Calculated properties

According to dielectric-dependent r²SCAN hybrid on r²SCAN geometries, substitutional Sb on the As site at the As-core 30° Shockley partial in GaAs (gallium arsenide) in F$\bar{4}$3m (Burgers vector 1/6⟨112⟩, line along ⟨110⟩, glide plane (111), core structure: glide set, with its core atoms paired along the line, one defect per 16.0 Å of line) (remark: the same calculation in r2SCAN missed its lab check in Si) has a binding energy to the dislocation (positive if they attract, charge 0) of 0.24 eV.

At the PBEsol ΔSCF on r²SCAN+rVV10 geometries level, a C atom (in C5H7O2, which has no bond to the surface; bonded to 3 H and C; one of 2 alike) of reacted acetylacetone (enol) (split into C5H7O2 (with no bond to the surface) and H (on N)) on GaN(10$\bar{1}$0) with coadsorbed NH$_2$ and H, one on each first-layer Ga and N atom, respectively (adsorbate coverage of 1.01 per nm²) (remark: not checked against measurements; other products may be lower) shows a core-level C 1s binding-energy shift (relative to C bonded to 3 H and C in gaseous Hacac, a mean over 2 such atoms) of -1.76 eV.

According to DD-PBE0 on HSE06 geometries, a strontium atom occupying a hafnium lattice site neighboring a tantalum atom occupying a hafnium lattice site in o-HfO$_2$ in Pca2$_1$ (charge -2, spin 1/2, about C1 symmetry, nucleus: Ta with 7 O at 1.90 to 2.30 Å, part of the defect and with the most spin) (remark: transition-metal guests' couplings missed their lab check; much of the isotropic part may be the PAW potential's error; the PAW potential made test molecules' isotropic parts too large; the electron may be partly the host's own; the orbital term is left out, and may be large; the isotropic part lacks core polarization) has an isotropic ¹⁸¹Ta hyperfine coupling a of -558 MHz.

According to LAK ΔSCF on r²SCAN geometries, an In atom (with a share of the trapped electrons; neighbours O at 2.16, 2.22 and 2.25 Å; H at 2.29 Å; nearest metal Zn at 2.95 Å; 1.82 Å from the defect) at an O vacancy holding one H (charge -1; as H on metal; the missing O was bonded to 3 In and 1 Zn; nearest metals In at 1.8 Å, In at 2.2 Å, Zn at 2.2 Å, In at 2.3 Å and Zn at 3.7 Å) in non-crystalline In–Ga–Zn oxide with [In]:[Ga]:[Zn] = 2:1:2 (remark: not checked against measurements; a learned potential made the glass; it may ionize in a larger cell; metals trap two of the electrons, and in HSE06 such forms are almost never as stable as charge +1; without the cell's charged background, about 0.2 eV higher per unit of positive charge) has a core-level In 3d binding-energy shift (relative to its element's mean in the defect-free film) of -0.59 eV.

At the r²SCAN+rVV10 on rescaled r²SCAN geometries level, Br bound to the Ni vacancy in intermetallic Ni$_2$Al$_3$ in P$\bar{3}$m1 (nearest neighbors of Br: 7 Al) (remark: not checked against measurements; the lowest interstitial has a host atom off its site, which may take a high barrier to reach) shows a binding energy of interstitial Br to the vacancy (positive if they attract, without zero-point energy) of 1.49 eV and a binding energy of interstitial Br to the vacancy (positive if they attract, with zero-point energy from r2SCAN) of 1.49 eV.

At the r²SCAN level, an O atom (bonded to 2 In and 1 Zn; to 2 In and 2 Zn without the defect; 2.74 Å from the defect) at an O vacancy holding one H (charge +1; as H on metal; the missing O was bonded to 4 In; nearest metals In at 2.0 Å, In at 2.3 Å, In at 2.5 Å, In at 2.9 Å and Zn at 3.4 Å) in a-InZnO (In:Zn = 5:1) (remark: such values missed their lab check; a learned potential made the glass) shows a quadrupole coupling C_Q of ¹⁷O of 4.43 MHz and a field-gradient asymmetry η of 0.26.

According to harmonic transition-state theory on r²SCAN+rVV10//rev-vdW-DF2, the fragmentation of surface-bound Co(CH$_2$CHCH$_2$)(CO)$_3$ into Co(CH$_2$CHCH$_2$)(CO)$_2$ and CO adsorbates on Si-terminated CoSi$_2$(111) after preadsorption of 8.1 × 10¹⁴ Cl atoms/cm² (1.49 nm² of surface per periodic cell) (remark: the same calculation in rev-vdW-DF2 missed its lab check on clean surfaces' barriers; the surface itself rearranges; the layer rearranges into a higher form than its reference, and a lower one may exist; the barrier may be far too high, as the top wasn't joined to the reactant; no saddle, as the path falls straight to the products; may be too fast, as any rise to the separated fragments isn't counted) has a log10 of the forward rate constant in s⁻¹ (200 °C) of 6.1, a log10 of the forward rate constant in s⁻¹ (300 °C) of 7.0 and a log10 of the forward rate constant in s⁻¹ (400 °C) of 7.6.

At the r²SCAN level, a rhodium interstitial in V$_2$AlC (vanadium aluminum carbide) in P6$_3$/mmc shows a magnetic moment of Rh of 0 μB, a relaxation volume of 17.7 Å³, a shortest Rh-Al distance of 2.19 Å and a shortest Rh-V distance of 2.73 Å.